crystal & case & method & result \\
\hline
planar-constrained hexagonal h-AlN with 8.33% of the cations replaced by Sc & ε$_{xx}$ = ε$_{yy}$ = +1% referred to the wurtzite phase's (0001) plane, one SQS realization, Al$_{44}$Sc$_4$N$_{48}$ & r2SCAN+rVV10 & effective coordination number around Al 3.8; average bond length l$_{av}$ of Al 1.857 angstrom; effective coordination number around Sc 4.5; average bond length l$_{av}$ of Sc 2.031 angstrom; effective coordination number around N 3.8; average bond length l$_{av}$ of N 1.867 angstrom \\
wurtzite AlN with Sc on 16.7% of the cation sites & stress-free, one quasi-random Al40Sc8N48 cell & r2SCAN+rVV10 & effective coordination number around Al 4.0; average bond length l$_{av}$ of Al 1.898 angstrom; effective coordination number around Sc 4.0; average bond length l$_{av}$ of Sc 2.063 angstrom; effective coordination number around N 3.9; average bond length l$_{av}$ of N 1.915 angstrom \\
zinc blende Al0.67Sc0.33N with Lu on 12.5% of the cation sites & stress-free, one quasi-random Al26Sc16Lu6N48 cell & r2SCAN+rVV10 & effective coordination number around Al 4.0; average bond length l$_{av}$ of Al 1.921 angstrom; effective coordination number around Sc 4.0; average bond length l$_{av}$ of Sc 2.083 angstrom; effective coordination number around Lu 4.0; average bond length l$_{av}$ of Lu 2.157 angstrom \\
wurtzite AlN with 4.17% Zn and 4.17% Zr on the cation sublattice & unstressed, disorder represented by a single Al$_{44}$Zn$_2$Zr$_2$N$_{48}$ quasirandom cell & r2SCAN+rVV10 & effective coordination number around Al 4.0; average bond length l$_{av}$ of Al 1.892 angstrom; effective coordination number around Zn 4.0; average bond length l$_{av}$ of Zn 2.029 angstrom; effective coordination number around Zr 4.0; average bond length l$_{av}$ of Zr 2.049 angstrom \\
w-AlN:Y with Y at 25% of cation sites, located in every other (0001) cation plane & Al$_{36}$Y$_{12}$N$_{48}$ supercell, cell shape and volume relaxed to zero stress & r2SCAN+rVV10 & effective coordination number around Al 3.9; average bond length l$_{av}$ of Al 1.925 angstrom; effective coordination number around Y 3.9; average bond length l$_{av}$ of Y 2.176 angstrom; effective coordination number around N 3.6; average bond length l$_{av}$ of N 1.955 angstrom \\
planar-constrained hexagonal h-AlN with 25% of the cations replaced by Sc & unstressed, disorder represented by a single Al$_{36}$Sc$_{12}$N$_{48}$ quasirandom cell & r2SCAN+rVV10 & effective coordination number around Al 4.6; average bond length l$_{av}$ of Al 1.967 angstrom; effective coordination number around Sc 4.9; average bond length l$_{av}$ of Sc 2.103 angstrom; effective coordination number around N 4.6; average bond length l$_{av}$ of N 1.995 angstrom \\
m-HfO$_2$ (space group P21/c) with substitutional Al at 6.25% and Ce at 3.12% of cation sites plus charge-compensating vacancies at 1.56% of O sites & unstressed, disorder represented by a single Hf$_{29}$Al$_2$CeO$_{63}$ quasirandom cell & r2SCAN+rVV10 & effective coordination number around Al 5.2; average bond length l$_{av}$ of Al 1.932 angstrom; effective coordination number around Hf 6.6; average bond length l$_{av}$ of Hf 2.121 angstrom; effective coordination number around Ce 6.5; average bond length l$_{av}$ of Ce 2.248 angstrom \\
(Al, Ti)-codoped HfO$_2$ in the antipolar Pbca structure (6.25% and 3.12% cation substitution, respectively, with compensating vacancies at 1.56% of O sites) & unstressed, disorder represented by a single Hf$_{29}$Al$_2$TiO$_{63}$ quasirandom cell & r2SCAN+rVV10 & effective coordination number around Al 5.7; average bond length l$_{av}$ of Al 1.968 angstrom; effective coordination number around Hf 6.7; average bond length l$_{av}$ of Hf 2.126 angstrom; effective coordination number around Ti 5.2; average bond length l$_{av}$ of Ti 1.960 angstrom \\